Calculated properties

According to PET-MAD-S 1.6 (machine-learned potential), Ca3HfZr2Sb6 (Cm, no. 8) has a bulk modulus B_0 of 57 GPa.
At the optB86b-vdW level, Mg2Al2S3Te2 (P-3m1) shows a bulk modulus B_0 of 36 GPa.
According to PET-OMat-S (machine-learned potential), CsMg4P3 (P4/mmm, no. 123) has a bulk modulus B_0 of 30 GPa.
According to PBEsol, AgScGeO4 (I-4, no. 82) has a bulk modulus B_0 of 63 GPa.
According to PBEsol, NbAu5 (Cmmm, no. 65) has a bulk modulus B_0 of 179 GPa.
At the MACE-MPA-0 (machine-learned potential) level, LaCuSb (P63/mmc, no. 194) shows a bulk modulus B_0 of 69 GPa.
According to PET-MAD-S 1.6 (machine-learned potential), LiZnSH (R-3m, no. 166) has a bulk modulus B_0 of 42 GPa.
According to PET-OMat-S (machine-learned potential), Sc6Ru2LiAg3 (I4mm, no. 107) has a bulk modulus B_0 of 78 GPa.
At the PBEsol level, Ti2Ru2C3 (C2/m, no. 12) shows a bulk modulus B_0 of 209 GPa.
At the PBEsol level, LiYSSe (R3m) shows a bulk modulus B_0 of 49 GPa.
According to MACE-MPA-0 (machine-learned potential), LiAuP2 (Cm) has a bulk modulus B_0 of 39 GPa.
At the SevenNet-l3i5+D3(BJ) (machine-learned potential) level, Ga4NAs2Sb (I-4, no. 82) shows a bulk modulus B_0 of 67 GPa.
According to PET-OMat-S+D3(BJ) (machine-learned potential), ordered Zr0.5Ti0.5S2Br2 (C2, no. 5) has a bulk modulus B_0 of 23 GPa.
According to PET-OMAD-S (machine-learned potential), CaMgCdSb2 (Cm, no. 8) has a bulk modulus B_0 of 42 GPa.
At the PBEsol level, LiBaGaSb2 (I-4m2, no. 119) shows a bulk modulus B_0 of 40 GPa.
According to PET-OMAD-S (machine-learned potential), TlAlPAs (R3m, no. 160) has a bulk modulus B_0 of 61 GPa.